| compound | space group | functional | result |
|---|---|---|---|
| NNbTi3 | #12 | r2SCAN | plasma frequency 2.65 eV; RMS Fermi velocity 1.97 ×10⁵ m/s; interconnect figure of merit ρλ 15.3 ×10⁻¹⁶ Ω m²; minimum plasma frequency 2.39 eV; maximum plasma frequency 3.03 eV; product of resistivity and electron mean free path along the most favourable axis 12.1 ×10⁻¹⁶ Ω m² |
| BaIn2Sb4Sr2 | #12 | r2SCAN+rVV10 | G-modulus 18.0 GPa; elastic modulus 46.2 GPa; Poisson's coefficient ν 0.28; density ρ 5.55 g cm⁻³; bulk modulus 35.4 GPa; A^U 0.40 |